Calculated properties

cubic HfZn3 (Pm-3m, #221) by MACE-MPA-0 (machine-learned potential) => longitudinal sound speed in the polycrystalline material 4.737 km/s, transverse sound velocity vt of the polycrystalline aggregate 2.573 km/s, elastic-constant Debye temperature TD 335.9 K
tetragonal TiPd2Sn (P4/mmm, #123) by vdW-DF-cx => E_f -0.58 eV/atom
SnO2 (Pbca) by HSE06 => maximum first-shell O–neighbour separation r_max 2.287 Å
Mg2Ir2P (P4/mbm) by HSEsol => DOS near EF (about ±0.2 eV) 0.344 states/eV per atom
Li2LaAlO4 (I-42m) by r2SCAN => ε(0) 13.5
tetragonal Ta3W2Nb (P4/mmm, #123) by LDA => DOS near EF (about ±0.2 eV) 0.953 states/eV per atom
monoclinic Au2CaSiSe2Te2 (C2, #5) by PBEsol => lowest zone-center optical phonon frequency (negative if imaginary) 16.71 1/cm
tetragonal CdSiP2 (I-42d, #122), uniaxial strain ∥ [110]: +1.2% by PBEsol => energy relative to the unstrained structure 0.953 meV atom⁻¹, uniaxial tensile stress (negative in compression) 1.210 GPa
InGa4PAs4 (R3m) by r2SCAN => lowest zone-center optical phonon frequency (negative if imaginary) 39.83 1/cm
monoclinic MgZn3Hg2S5Se (Cm, #8) by r2SCAN+rVV10 => volume per atom 22.2 Å³ per atom
rhombohedral YTiP2 (R-3m, #166) by rMS-RPBEl => E_f -1.34 eV/atom
rhombohedral Mg2RhAl3 (R-3m, #166) by M06-SX => DOS near EF (about ±0.2 eV) 0.189 states/eV per atom